DFT results

formula	case	method	remark	shift of the vacuum level from the unmodified surface (against the potential deep in the slab) [eV]
originally pristine, bare β-phase Si₃N₄(10-10) surface with 3 O in place of 2 N at each of 3.0 locations per square nanometer	lateral cell area of 1.32 nm²	HSE06//r²SCAN+rVV10	a rebuilt layer, which a real surface needn't reach; this coverage is unstable against its neighbours, or a lower structure was missed	-0.26
H/Si(100), coverage 1.7 H nm⁻², adsorbed on the clean p(2×2) buckled-dimer reconstruction	lateral cell area of 1.18 nm²	rev-vdW-DF2//r²SCAN+rVV10	r2SCAN+rVV10 missed its lab check on level shifts	-0.07
initially clean MgO(100) with 0.7 adsorbed HF molecules per nm²	lateral cell area of 1.41 nm²	HSE06//r²SCAN+rVV10	-	0.55
HCl-dosed SiO₂ (0001) surface (α-quartz, initially 9.7 geminal Si-OH per nm²) after adsorption of 1.4 HCl per nm²	lateral cell area of 1.44 nm²	rev-vdW-DF2//r²SCAN+rVV10	-	0.24
hydroxylated anatase TiO₂ (001) surface, terminal OH density 4.7 nm⁻², following replacement of 0.8 OH nm⁻² by Br	lateral cell area of 1.28 nm²	rev-vdW-DF2//r²SCAN+rVV10	a rebuilt layer, which a real surface needn't reach	0.30
initially bare diamond(100), with symmetric dimers (2×1), after adsorbing 15.8 O per nm²	1.01 nm² cell	HSE06//r²SCAN+rVV10	a rebuilt layer, which a real surface needn't reach; r2SCAN+rVV10 missed its lab check on level shifts; r2SCAN+rVV10's magnetism here may be an artefact	3.10
clean monoclinic HfO₂(-111) surface after O-to-S exchange at 6.9 sites per nm²	lateral cell area of 1.31 nm²	rev-vdW-DF2//r²SCAN+rVV10	a rebuilt layer, which a real surface needn't reach	0.89
reconstructed clean β-Ga₂O₃(010) surface after replacement of 5.1 O atoms per nm² with 2 F each	lateral cell area of 1.37 nm²	rev-vdW-DF2//r²SCAN+rVV10	a rebuilt layer, which a real surface needn't reach	0.12
AlN (10-10) surface, bare before adsorption, with 19.4 × 10¹⁴ H atoms/cm² adsorbed	lateral cell area of 0.93 nm²	HSE06//r²SCAN+rVV10	a rebuilt layer, which a real surface needn't reach	1.31
(100)-(2×1) Si₀.₅Ge₀.₅ with a single H on each dimer atom, after trading 1.6 H per nm² for Br	lateral cell area of 1.23 nm²	r²SCAN+rVV10	one random arrangement of the alloy; this method missed its lab check on level shifts	0.36
(10-10)-oriented wurtzite ZnO with 0.7 HF/nm² adsorbed on a previously adsorbate-free surface	lateral cell area of 1.34 nm²	RPBE//r²SCAN+rVV10	-	0.05
GaN (10-10) surface, bare before adsorption, with 6.1 × 10¹⁴ F atoms/cm² adsorbed	lateral cell area of 0.99 nm²	r²SCAN+rVV10	a rebuilt layer, which a real surface needn't reach	1.76